DFT results

Within r2SCAN+rVV10, the etch step Cl(g) → Cl (on the site's own Si), with the surface's Ge-Si (the named bond) parted (the first reaction of Cl• near the Si-Ge back bond of (*Ge)(*Si)SiCl2; once the site has reacted with 1 Cl2; Ge in place of one of the site's Si neighbours) on Cl-terminated Si(100)-(2×1), one Cl per dimer atom (cell area 1.18 nm²) (remark: not checked against measurements; includes the strain of a crowded layer; without the halogen atom's spin-orbit coupling) is found to have an adsorption energy of the reactant in the initial state, negative when bound of -0.44 eV.

Within HSE06-D3(BJ)//r2SCAN+rVV10 with a ωB97M-V cluster correction, the reaction SiH3CH3(g) → SiH2CH3* + H* (dissociative adsorption; SiH2CH3 goes to the Ge atom and H to the Si atom) at two bonded surface atoms (bare Si and bare Ge) on H-covered Si(110) surface, apart from the reacting sites (surface supercell of 1.25 nm²) (remark: not checked against measurements) is found to have a ΔE_ads before reaction (negative if bound) of -0.58 eV and a reaction energy ΔE, separated reactants → product of -2.19 eV.

Within ωB97M-V//r2SCAN+rVV10, the reaction N-Hf(NH2)2(NEtMe)* + NH3 → N-Hf(NH2)3* + HNEtMe (co-reactant's ligand exchange; following N-H* + Hf(NEtMe)4 → N-Hf(NEtMe)3* + HNEtMe and then N-Hf(NEtMe)3* + NH3 → N-Hf(NH2)(NEtMe)2* + HNEtMe and then N-Hf(NH2)(NEtMe)2* + NH3 → N-Hf(NH2)2(NEtMe)* + HNEtMe; the grafted Hf is bonded to one NH and one NH2 of the surface) on beta-Si3N4 (0001) surface, 6.0 NH2/nm² + 6.0 NH/nm² (surface supercell of 1.50 nm²) (remark: not checked against measurements) is found to have a ΔE_ads before reaction (negative if bound) of -0.56 eV, a ΔE_rxn from the separated reactants to the separated products of 0.32 eV, a ΔE_rxn from the separated reactants to the separated products, at the most favourable site found of 0.18 eV, a reaction energy excluding product desorption (separated reactants to adsorbed products) of -0.17 eV and an energy needed to release the adsorbed product into the gas phase of 0.49 eV.

Within r2SCAN+rVV10, the etch step (*O)3Si(OH) + HF(g) → (*O)2SiF(OH) + *OH (HF breaking the Si-O back bond) on amorphous SiO2 surface bearing 4.1 OH per square nanometre (at one SiO₄ unit with initial-state Si–O distances of 1.60, 1.63, 1.64 and 1.64 Å, lateral cell area 1.45 nm²) (remark: not checked against measurements; one patch of a glass that a learned potential made; one site of one small amorphous model; the surface is metastable, as it has a lower form) is found to have an adsorption energy of the reactant in the initial state, negative when bound of -0.66 eV, a ΔE_rxn (separated reactants → product) of -1.18 eV and a minimum ΔE_rxn over the sites sampled (separated reactants → product) of -1.68 eV.

Within HSE06-D3(BJ)//r2SCAN+rVV10, the reaction GeH2(g) + Cl* → GeH2Cl* (insertion in a surface bond) at a surface Ge atom on Cl-terminated Ge(001)-(2×1) (surface supercell of 2.56 nm²) (remark: not checked against measurements) is found to have a ΔE_ads before reaction (negative if bound) of -1.45 eV and a reaction energy ΔE, separated reactants → product of -2.39 eV.